{"formula": "Th2N2Se", "sg": "P-3m1", "case": "uniaxial [1-100] strain of +2%", "xc": "AK13", "mean electronic relative permittivity": 7.106, "long-wavelength refractive index (mean over directions)": 2.666}
{"formula": "IrRbCs2H6", "sg": "Fm-3m", "xc": "r²SCAN", "mean electronic relative permittivity": 3.369, "long-wavelength refractive index (mean over directions)": 1.835, "birefringence (extraordinary less ordinary index)": 0.000}